Simulation summary

Task: estimate the r2SCAN+D3(BJ) result for CaMgVI6 (P312) ((0001) plane strained biaxially by +2%).
Answer: magnetic moment per atom 0.33 Bohr magnetons per atom

Task: estimate the DFT-HSE06 result for Mn4S3Se (Cm) (remark: not the ground state).
Answer: magnetic moment per atom 2.50 Bohr magnetons per atom

Task: estimate the DFT-PBEsol result for Sr2CoZnO2Se2 (P3m1) (remark: not the ground state; doubtful: the cells may be in different spin or electronic states, so their differences needn't come from the stated change).
Answer: magnetic moment per atom 0.37 Bohr magnetons per atom

Task: estimate the DFT (LDA) result for Fe2CoB2 (P2/m).
Answer: magnetic moment per atom 0.87 Bohr magnetons per atom

Task: estimate the WC result for CoRh7 (Fm-3m) (remark: not the ground state).
Answer: magnetic moment per atom 0.41 Bohr magnetons per atom

Q: What does DFT-r2SCAN give for Gd3CuO6 (P-1)?
A: The magnetic moment per atom is 2.10 Bohr magnetons per atom.

Task: estimate the DFT-PBEsol result for AgCr2BiBr8 (I422) (remark: not the ground state).
Answer: magnetic moment per atom 0.67 Bohr magnetons per atom

Task: estimate the DFT-r2SCAN result for L12 AuNi3.
Answer: magnetic moment per atom 0.52 Bohr magnetons per atom
As measured, Ni0.75Au0.25 (alloy, Fm-3m) has a saturation moment per atom of 0.32 μB (quenched solid solution, from saturation magnetisation extrapolated to 0 K).

Q: What does optB88-vdW give for Fe5Ga (C2/m) (uniaxial [010] strain of +2.4%)?
A: The magnetic moment per atom is 1.88 Bohr magnetons per atom.

Task: estimate the DFT-PBEsol result for Sr2Cr3As2O2 (I-4m2).
Answer: magnetic moment per atom 0.36 Bohr magnetons per atom

Q: What does DFT-HSE06 give for CsCl-type CoSi?
A: The magnetic moment per atom is 0.47 Bohr magnetons per atom.

Task: estimate the DFT-r2SCAN result for Mn2W (C2/m) (remark: doubtful).
Answer: magnetic moment per atom 0.92 Bohr magnetons per atom

Q: What does DFT-PBEsol give for Nb2Rh2BiSb (P-4m2)?
A: The magnetic moment per atom is 0.26 Bohr magnetons per atom.

Task: estimate the DFT-r2SCAN result for CoPdNi4 (P3m1) (uniaxial strain ∥ [11-20]: +2.4%, transverse dimensions constant).
Answer: magnetic moment per atom 0.87 Bohr magnetons per atom

Task: estimate the DFT-HSE06 result for CoNiCu (P4mm).
Answer: magnetic moment per atom 0.92 Bohr magnetons per atom

Task: estimate the DFT-PBEsol result for VRuNiAu (Pmmm) (on the lattice of VRuPtAu).
Answer: magnetic moment per atom 0.08 Bohr magnetons per atom

Task: estimate the r2SCAN+rVV10 result for Sr2MnSnO6 (I4/m) ((001) plane strained biaxially by +1.2%).
Answer: magnetic moment per atom 0.30 Bohr magnetons per atom

Q: What does DFT (LDA) give for FeRh2In (P4/mmm) (at 6 GPa)?
A: The magnetic moment per atom is 1.03 Bohr magnetons per atom.

Task: estimate the DFT (LDA) result for Ru2Co3Ag (P4/mmm).
Answer: magnetic moment per atom 0.00 Bohr magnetons per atom

Q: What does DFT-PBEsol give for Cd2MnS3 (P6_3mc) (remark: not the ground state)?
A: The magnetic moment per atom is 0.83 Bohr magnetons per atom.

Q: What does SOGGA give for L12-ordered Ni3Co?
A: The magnetic moment per atom is 0.90 Bohr magnetons per atom.
Measurements on Ni3Co (Fm-3m) find a saturation moment per atom of 0.9 μB (extrapolated to 0 K and infinite field, magnetic induction).

Q: What does SCAN give for Co2NiCdN (P4/mmm) (remark: doubtful: the cells may be in different spin or electronic states, so their differences needn't come from the stated change)?
A: The magnetic moment per atom is 0.59 Bohr magnetons per atom.

Q: What does DFT (LDA) give for Cs2VMnF6 (Fm-3m)?
A: The magnetic moment per atom is 0.20 Bohr magnetons per atom.

Task: estimate the r2SCAN+D3(BJ) result for CuSiO3 (Pmma) ((001) plane strained biaxially by -1%) (remark: not the ground state).
Answer: magnetic moment per atom 0.20 Bohr magnetons per atom

Task: estimate the DFT-HSE06 result for Co2GaGe (Fm-3m) ((001) plane strained biaxially by +4.5%, remaining dimensions unchanged).
Answer: magnetic moment per atom 0.50 Bohr magnetons per atom

Q: What does HISS give for ZrV2S4Se2 (P-3m1) (-1.5% biaxial strain in the (0001) plane)?
A: The magnetic moment per atom is 0.25 Bohr magnetons per atom.

Q: What does WC give for FeCu4S4 (I-42m)?
A: The magnetic moment per atom is 0.44 Bohr magnetons per atom.

Q: What does DFT-HSE06 give for TiAu2 (I4/mmm)?
A: The magnetic moment per atom is 0.27 Bohr magnetons per atom.

Q: What does DFT-r2SCAN give for Fe2Ni2Ga (R-3m) (lattice fixed to that of Fe2Ni2Al)?
A: The magnetic moment per atom is 1.32 Bohr magnetons per atom.

Q: What does rev-vdW-DF2 give for CrRh4 (I4/m) (uniaxial [100] strain of -0.5%)?
A: The magnetic moment per atom is 0.31 Bohr magnetons per atom.

Task: estimate the SOGGA11 result for Rh2AgCu3 (P4/mmm) (lattice fixed to that of Rh2AgZn3).
Answer: magnetic moment per atom 0.24 Bohr magnetons per atom

Q: What does DFT-HSE06 give for NaGdSe2 (R-3m) ((0001) plane strained biaxially by -1.6%)?
A: The magnetic moment per atom is 1.75 Bohr magnetons per atom.